Simulation summary

crystal; functional; remark; result
silicon-carbon-nitrogen-hydrogen glass (64 at.% Si, 20 at.% C, 8 at.% N and 8 at.% H, density 2.580 g/cm³); r2SCAN with HSE06's shift; "a learned potential made the glass; this method failed a lab check: refractive index"; index of refraction at 633 nm 3.373
Zn0.33Sn0.27Mg0.21Ge0.19O1.46 glass; r2SCAN+rVV10; a learned potential made the glass; "density ρ 5.320 g cm⁻³; modulus of elasticity in tension 112 GPa; ⟨CN_cation⟩ 4.94; average distance between bonded atoms 1.989 Å; formation energy relative to the pure elements -1.92 eV atom⁻¹"
Se0.57Sb0.31As0.06Si0.06 glass; r2SCAN with HSE06's shift; "a learned potential made the glass; this method failed a lab check: Tauc gap, between like materials"; computed Tauc optical gap 1.46 eV
amorphous Y45Nb29Zr26 oxide; r²SCAN; a learned potential made the glass; static relative permittivity 22.1